First-principles data

Within r²SCAN, Be1 Cs1 F4 Rb1 (P21/m) is found to have a K0 of 22 GPa.
C3 Cu1 Ti4 (P63/mmc) was studied in r²SCAN, where its Cu magnetic moment equals 0.05 μ_B.
Within r²SCAN+rVV10, Cu1 K1 S1 Te2 Zr1 (Cmcm) is found to have an imaginary part of the interband dielectric function at 0.5 eV of 12, an imaginary part of the interband dielectric function at 0.75 eV of 6.8, an imaginary part of the interband dielectric function at 1 eV of 3.5, an imaginary part of the interband dielectric function at 1.25 eV of 3.9, an imaginary part of the interband dielectric function at 1.5 eV of 3.6 and an imaginary part of the interband dielectric function at 2 eV of 8.5.
Within r²SCAN+U, B1 Cu2 H2 Li1 O10 P2 (P212121) is found to have an antiferromagnetic-to-paramagnetic transition temperature of 7.4 K, a T_ord (mean field) of 17 K, a ΘCW of -8.2 K, an energy span of the magnon dispersion of 11 meV, a fastest spin-wave speed of 1.5 km/s and a minimum spin-wave velocity of 1.1 km/s.